Calculated properties

AlReO4 (space group I-4m2) was studied in r2SCAN meta-GGA, where its magnetic moment equals 0.00 μB/atom.

Within Boltzmann equation in the hybrid HSE06, rhombohedral Cr3Ga2O12 (space group R-3) (temperature: 300) is found to have a mean width of the phonons, as a share of their frequency, at 300 K by the Boltzmann equation in HSE06 of 9.71 %.

calcite-type ScBO3 (space group R-3c) was studied in a fit to the RPA's screening (on r²SCAN's bands), where its inverse range of the screening equals 1.48 Å⁻¹.

Ca7ZrIrZn (space group Cmcm) (wavelength: 633, thickness: 10) was studied in r²SCAN, for the best-conducting or the mean polarisation (remark: above a zero of ε1 at 3.21 eV that is too damped to count), where its energy of the lowest plasmon for the best-conducting or the mean polarisation equals 10.07 eV.

Within r²SCAN+rVV10, orthorhombic CuO3Pd2 (space group Cccm) is found to have a magnetic moment of 0.00 μB/atom.

Within ensemble Monte Carlo (on r²SCAN's valleys corrected by HSE06), orthorhombic BeS2Zn (space group Pmc2_1) (bands: hse06, direction: fastest, kelvin: 300, field: 100, length: 50) (remark: with couplings borrowed from higher states) is found to have an electron mobility along the field by Monte Carlo of 220 cm²/(V s).

Within r²SCAN+rVV10, orthorhombic F5In2NZn (space group Pmn2_1) (remark: or more) is found to have a hole mass in the heaviest direction of 50 mₑ.

Within r²SCAN+U, trigonal O9Ta2V4 (space group P3c1) is found to have a largest atomic moment of 2.11 μB, a magnetisation of 0.00 T and a lead of parallel spins over the best other order of -152 meV per magnetic atom.